Calculated properties

## GaAlO3 (R32, No. 155)
HSE06, of the electrons alone, at long wavelengths results
birefringence: 0.020
refractive index: 1.850

## CaMgAl4O8 (P21/m)
HSE06, of the electrons alone, at long wavelengths results
birefringence: 0.005
refractive index: 1.781

## Ba3Y2Ag2O5Te2 (Cmc2_1, No. 36)
r²SCAN, of the electrons alone, at long wavelengths results
birefringence: 0.083
refractive index: 2.359

## SrHfO3 (Pnma)
r²SCAN, of the electrons alone, at long wavelengths results
birefringence: 0.009
refractive index: 2.020

## Ra3Mo2O9 (Cm, No. 8)
r²SCAN+U, of the electrons alone, at long wavelengths results
birefringence: 0.120
refractive index: 2.077

## double perovskite Ca2MgWO6
HSE06, of the electrons alone, at long wavelengths results
birefringence: 0.024
refractive index: 1.961

## AlTaO4 (C2/m)
r²SCAN, of the electrons alone, at long wavelengths results
birefringence: 0.087
refractive index: 1.910

## CeTh6HfO16 (F-43m, No. 216)
r²SCAN, of the electrons alone, at long wavelengths results
birefringence: 0.000
refractive index: 2.190

## CaZr2O5 (Cmcm)
HSE06, of the electrons alone, at long wavelengths results
birefringence: 0.050
refractive index: 1.876

## ThHfO4 (P2/c, No. 13)
r²SCAN, of the electrons alone, at long wavelengths results
birefringence: 0.069
refractive index: 2.101

## Sr3LaTa3O11(O2) (P1, No. 1)
r²SCAN, of the electrons alone, at long wavelengths results
birefringence: 0.073
refractive index: 2.112

## YScO3 (Pnma)
r²SCAN, of the electrons alone, at long wavelengths results
birefringence: 0.054
refractive index: 2.085